| formula | space group | method | shortest center-to-vertex distance in the H coordination polyhedron [Å] | distance from hydrogen to the furthest atom in its first coordination sphere [Å] |
|---|---|---|---|---|
| C4H12Ag2N4O8Pt | #14 | HSE06+D3 | 1.012 | 1.020 |